| Compound | Space group | Functional | Remark | Magnetic moment [μB per atom] | experiment |
|---|---|---|---|---|---|
| L21 InTiCu2 | - | DFT (r2SCAN) | - | 0.00 | - |
| α-copper(II) orthovanadate | - | r2SCAN+U | - | 0.00 | - |
| SrCaAl2Si2N6 | P1 | DFT (r2SCAN) | - | 0.00 | - |
| intermetallic Ti2TaSn | #63 | DFT (r2SCAN) | - | 0.00 | - |
| ZrPtGe (zirconium platinum germanide) | #216 | hybrid DFT (HSE06) | - | 0.00 | - |
| intermetallic Fe13Co2 | #12 | DFT (r2SCAN) | - | 2.53 | - |
| Mn2GeS4 | #62 | DFT (r2SCAN) | - | 0.00 | - |
| intermetallic Zr3V4Fe2 | #2 | DFT (r2SCAN) | - | 0.03 | - |
| NaCl-type scandium monobismuthide | - | r2SCAN+rVV10 | - | 0.00 | - |
| Ba8Sb4H2O | #139 | DFT (r2SCAN) | - | 0.00 | - |
| Sc2TeSe2 | #70 | r2SCAN+rVV10 | - | 0.00 | - |
| RhGeO2 | #166 | DFT (r2SCAN) | - | 0.00 | - |
| Mn11Pd21 | P4/mmm | DFT (r2SCAN) | - | 0.66 | - |
| LiMo8O12(PO4)8 | P-1 | r2SCAN+U | the magnetic order is undecided | 0.02 | - |
| Ag3AsS4 (silver tetrathioarsenate) | #121 | hybrid DFT (HSE06) | - | 0.00 | - |
| Ir9In5B4 (iridium indium boride) | #189 | DFT (r2SCAN) | - | 0.00 | - |
| Pb5ZrTi4O15 | Cmm2 | r2SCAN+rVV10 | - | 0.00 | - |
| Ca2Co2Cl (calcium cobalt chloride) | #194 | DFT (r2SCAN) | the magnetic order is undecided | 0.00 | - |
| Ag2ZnMnO4 (silver zinc manganese oxide) | #10 | r2SCAN+U | - | 0.00 | - |
| Rb2NiO2 (rubidium nickel oxide) | #139 | r2SCAN+U | - | 0.00 | - |
| intermetallic Mn2Ga | #139 | DFT (r2SCAN) | - | 0.00 | Mn2Ga (D022, I4/mmm): saturation moment per atom 0.47 μB |
| LiCuIn2Se4 (lithium copper indium selenide) | #82 | DFT (r2SCAN) | - | 0.00 | - |
| Sc4Hf3O12 (scandium hafnium oxide) | #2 | DFT (r2SCAN) | - | 0.00 | - |
| SrNaTeF | #129 | r2SCAN+rVV10 | - | 0.00 | - |